Simulation summary

r2SCAN meta-GGA run on La2ScGa6 (space group P-6m2) finished: density ρ = 6.22 g/cm³, decomposition energy ΔEd (compound minus competing phases) = 15 meV/atom, atomization energy per atom = 3.95 eV atom⁻¹, total DOS at the Fermi energy = 0.58 per eV per atom
r2SCAN meta-GGA run on GeIrF8 (space group C2/c) finished: density ρ = 5.52 g/cm³, decomposition energy ΔEd (compound minus competing phases) = 6 meV/atom, atomization energy per atom = 3.85 eV atom⁻¹